Within r²SCAN+rVV10, monoclinic Ba₄Sr₄Bi₃SbTe₂ (No. 5) is found to have a net moment of 0.00 μB per atom.
Mg6CdO7 (R-3m) (atoms: as cut) was studied in a search for surface states (r²SCAN), where its calculated part of the gap that surface states fill equals 0.37 eV, its calculated reach of filled surface states into the gap equals 0.00 eV and its calculated reach of empty surface states into the gap equals 0.37 eV.
Within optB86b-vdW, tetragonal strontium tin selenide SrSnSe₂ (No. 129) is found to have a volume of 28.9 Å³ per atom.
Within r²SCAN, A-type promethium sesquioxide (remark: 4f moments left out) is found to have a net moment of 0.00 μB per atom.
Within r²SCAN+rVV10, trigonal CaP₂O₆N₂H₆ (No. 147) is found to have a net moment of 0.00 μB per atom.
tetragonal manganese zirconium nitride MnZrN (No. 129) was studied in r²SCAN, where its volume equals 12.9 Å³ per atom.
Within r²SCAN, a (010)-oriented surface of orthorhombic Th-Pt-In compound Th₅Pt₂In₄ (No. 55) is found to have a surface energy of 1.17 J/m².
hexagonal beryllium tantalum nitride Be₃TaN₃ (No. 187) was studied in r²SCANh, where its calculated band gap equals 2.20 eV.
Within r²SCAN, hexagonal iron tin antimonide Fe₄SnSb (No. 189) is found to have an energy of formation of 0.13 eV per atom.
Within r²SCAN, monoclinic Ta-Rh-In compound TaRh₆In₅ (No. 10) is found to have a density of 11.60 g/cm³, an energy above competing phases of 4 meV/atom, a cohesive energy of 4.92 eV/atom and a states at Fermi level of 0.36 per eV per atom.
Within r²SCAN, orthorhombic W-Co-Ir compound WCoIr₂ (No. 63) is found to have a volume of 13.7 Å³ per atom.
tetragonal Ni-Zn-Pb compound Ni₄Zn₃Pb (No. 129) was studied in r²SCAN, where its energy of formation equals -0.12 eV per atom.